When orthorhombic barium dichloride [Pnma, No. 62] is calculated with HSE, the theoretical band gap Eg is 6.3 eV. When Tl2SnP2S6 [P-3m1] is calculated with HSE, the theoretical band gap Eg is 1.0 eV. We ran r²SCAN on Ho2Rh6B [Fm-3m] (remark: 4f levels left out) and found that its theoretical band gap Eg is 0.0 eV. When Li5TaO5 [C2/m] is calculated with HSE, the theoretical band gap Eg is 5.4 eV.